Compound, Space group, System, Method, Nearest-neighbor Co-Se distance (charge state 0) [Å], off-center displacement of Co (charge state 0) [Å], Nearest-neighbor Co-Se distance (charge state -1) [Å], off-center displacement of Co (charge state -1) [Å], Nearest-neighbor Co-Se distance (charge state -2) [Å], off-center displacement of Co (charge state -2) [Å]
cristobalite-like germanium diselenide, I-42d, cobalt atom occupying a germanium lattice site, HSE06, 2.33, 0.20, 2.34, 0.01, 2.41, 0.00